DFT results

compound & space group & case & theory & remark & result \\
\hline
Ga2O3 in the amorphous phase & - & Ga atom (neighbours O at 1.84, 1.86 and 1.91 Å; nearest metal Ga at 3.00 Å; 1.6 Å from the defect) with the most spin in its sphere at an O vacancy (charge +1; the missing O was bonded to 3 Ga; nearest metals Ga at 1.6 Å, Ga at 1.9 Å, Ga at 2.3 Å, Ga at 3.0 Å and Ga at 3.7 Å) & LAK on r2SCAN geometries & a learned potential made the glass; this form is never the stable one in HSE06 & spin-up minus spin-down s-electron count in the atomic PAW sphere 0.108 electrons; p-projected spin density integrated over the atomic PAW sphere 0.117 electrons; l = 2 spin population in the atom's PAW augmentation sphere 0.007 electrons \\
clean Ru(0001) & - & C atom (in CH3; bonded to 3 H, and to 3 Ru of the surface) of the adsorbed product of the step InMe3 → InMe2* + Me*, θ = 0.99 nm⁻² & r2SCAN ΔSCF on r2SCAN+rVV10 geometries & not checked against measurements; the product may have lower forms & E_B(C 1s) + Φ(adsorbate-free surface) − E_B(C 1s, C bonded to 3 H and In in gas-phase InMe3) -0.20 eV; initial-state part of the C 1s shift (relative to C bonded to 3 H and In in gaseous InMe3, after adding the adsorbate-free surface's work function) 2.62 eV; final-state (screening) part of the C 1s shift (relative to C bonded to 3 H and In in gaseous InMe3, after adding the adsorbate-free surface's work function) -2.82 eV \\
O2 molecule at an interstitial site in amorphous InGaZnO with an In:Ga:Zn ratio of 1:3:2 & - & site: beside a void, form at q = 0: triplet O2, metal bonds: none on either O & r²SCAN & a learned potential made the glass; not checked against measurements, and a related check on crystals missed; one site in one model & effective U of the defect -0.25 eV \\
rock salt-type Al0.67Sc0.33N:In (8.33% of cations) & - & cell and ions relaxed to zero stress, single Al28Sc16In4N48 SQS cell & r²SCAN & not checked against measurements & lattice constant a 4.276 angstrom \\
a-InGaZnO4 model prepared by cooling at 270 K/ps & - & O atom (bonded to 3 In and 1 Zn; 3.52 Å from the defect) at interstitial H (charge +1; as a hydroxyl; nearest metals Zn at 2.2 Å, Ga at 2.4 Å, Zn at 2.6 Å, Zn at 2.7 Å and In at 2.7 Å) & HSE06 on r2SCAN geometries & such values missed their lab check; a learned potential made the glass & ¹⁷O C_Q -1.93 MHz \\
quartz (silica) & P3221 & N atom occupying an O lattice site, charge 0, spin 1/2, about C1 symmetry, nucleus: N with 2 Si at 1.70 to 1.71 Å, part of the defect and with the most spin & r2SCAN on HSE06 geometries & - & quadrupolar coupling constant C_Q for nitrogen-14 5.80 MHz; N↑ − N↓ in the atom's Voronoi cell 0.866 electrons \\
splitting of the silicon–nitrogen bond of Si(OH)2-NH in the Si(OH)2NH(SiH2NH) ring, a molecular model of silicon nitride, on reaction with OH⁻ in water & - & 3 added explicit waters, c(etchant) = 1 mol/L, along the associative path & ωB97M-V/SMD//B3LYP-D4 & this method missed its lab check; the change with temperature is unreliable; ωB97M-V's Si-N barriers are far below those from measured etch rates & free energy of activation ΔG_act (80 °C, max. rise from reactants or any prior minimum) 52.8 kJ mol⁻¹; log10 of the per-bond transition state theory rate in s⁻¹ at 80 °C in 1 M etchant 5.1 \\
W_6 on monolayer h-BN & - & lowest-energy structure found, unreacted with the surface & PBEsol & the same calculation in r2SCAN+rVV10 missed its lab check & per-atom dissociation energy of the supported cluster into isolated adatoms 5.17 eV; dissociation energy for loss of one atom as an isolated adatom 6.92 eV; formation energy per atom relative to the bulk metal 3.65 eV; energy released per atom on forming the adsorbed cluster from free gas-phase atoms (positive if exothermic) 5.49 eV; energy cost of dividing into two surface-bound clusters with 4 and 2 atoms 8.33 eV; energy cost of dividing into two surface-bound clusters with 3 and 3 atoms 7.47 eV \\
gaseous IrH(CO) & - & name: carbonylhydridoiridium & ωB97X-D3(BJ) & - & harmonic vibrational wavenumber (mode 1 of 6, in increasing order) 406 cm-1; harmonic vibrational wavenumber (mode 2 of 6, in increasing order) 465 cm-1; harmonic vibrational wavenumber (mode 3 of 6, in increasing order) 616 cm-1; harmonic vibrational wavenumber (mode 4 of 6, in increasing order) 850 cm-1; harmonic vibrational wavenumber (mode 5 of 6, in increasing order) 2108 cm-1; harmonic vibrational wavenumber (mode 6 of 6, in increasing order) 2439 cm-1 \\
bare (010) surface plane of NiSi (Pnma indexing, shortest cell edge along b) & - & aniline adsorbed, in-plane cell area 1.13 nm² & RPBE//r2SCAN+rVV10 & not checked against measurements; the slab has a lower form & molecular ΔE_ads (negative for binding) -0.32 eV \\
polar orthorhombic (Pca21) HfO2 with Sr on 6.25% of the cation sites and compensating vacancies on 3.12% of the O sites & - & (111) film at -2% biaxial strain, one quasi-random Hf30Sr2O62 cell & r²SCAN & not checked against measurements & ⟨ε^S⟩, static relative permittivity 21.8; out-of-plane static relative permittivity of the film, strain-clamped 24.6; mean high-frequency relative permittivity 4.60; static dielectric constant along the long a axis at fixed strain 19.2; clamped static relative permittivity along b 21.5; low-frequency dielectric constant along [001], the polar axis, at constant strain 24.7 \\
reaction SiClF2(a) → SiF2(a) + Cl(a) on δ-Ni2Si(100), Ni termination, b < a < c axis convention & - & - & RPBE//rev-vdW-DF2 & - & transition-state energy relative to the adsorbed reactant 0.44 eV \\
surface reaction CH2NCH_ads → CH2N_ads + CH_ads on TaSi2(10-12), Si termination & - & - & harmonic transition-state theory on RPBE//rev-vdW-DF2 & the surface itself rearranges; the barrier may be far too high, as the path may not begin at the reactant's lowest pose & log₁₀ of the forward rate constant k_f (s⁻¹) at 200 °C 2.6; log₁₀ of the forward rate constant k_f (s⁻¹) at 300 °C 4.5; log₁₀ of the forward rate constant k_f (s⁻¹) at 400 °C 5.8; log10 of the reverse rate coefficient in s⁻¹ per surface site at 300 °C, for unit coverages of the reacting species -1.6 \\
reaction TiF* + H* → Ti* + HF* on Si/Ti-terminated C54-TiSi2(131) (axes a < b < c) & - & - & harmonic transition-state theory on RPBE//rev-vdW-DF2 & only an estimate, as no saddle converged & common logarithm of the rate constant of the forward reaction in s⁻¹ per site, at 200 °C and unit coverages -6.6; common logarithm of the rate constant of the forward reaction in s⁻¹ per site, at 300 °C and unit coverages -3.0; common logarithm of the rate constant of the forward reaction in s⁻¹ per site, at 400 °C and unit coverages -0.6; log10 of the reverse rate coefficient in s⁻¹ per surface site at 300 °C, for unit coverages of the reacting species 13.1 \\
silylation channel of the gas-phase In(CH3)3 + SiH4 reaction leading to In(SiH3)(CH3)2 + CH4 & - & - & ωB97X-D3(BJ) & - & entropy change of the reaction at 298 K and 1 bar 0.5 J/(mol K); ZPE contribution to the enthalpy of reaction 7.0 kJ mol⁻¹ \\
TaC & Fm-3m & Mn migration by the vacancy mechanism, on C's site, paired with a vacancy of C, rich limits set by the pure elements or spontaneous vacancies, ignoring other compounds & PBEsol on r2SCAN geometries & the same calculation in r2SCAN missed its lab check; diffusion in real samples may be far faster & diffusion activation energy at the equilibrium vacancy concentration under Ta-rich conditions 2.00 eV; diffusion activation energy at the equilibrium vacancy concentration under C-rich conditions 2.43 eV \\